Task: estimate the vdW-DF2 result for cubic SrSnS₃ (strontium tin sulfide) (space group Pm3̄m, no. 221).
Answer: compression modulus 44 GPa